Simulation summary

We ran PET-MAD-S 1.6 (machine-learned potential) on rhombohedral ordered Ca3P0.5As1.5 (R-3m) (remark: without LO-TO splitting) and found that its highest zone-center phonon is 269 cm-1.

We ran MACE-MPA-0 (machine-learned potential) on monoclinic Al4Ag3LiO8 (C2) (remark: without LO-TO splitting) and found that its highest zone-center phonon is 823 cm-1.

We ran PET-OMat-S (machine-learned potential) on cubic Co2Nb (Fd-3m) (remark: without LO-TO splitting) and found that its highest zone-center phonon is 355 cm-1.

We ran PET-OMat-S (machine-learned potential) on trigonal Au6Tl4S5 (P31m) (remark: without LO-TO splitting) and found that its highest zone-center phonon is 340 cm-1.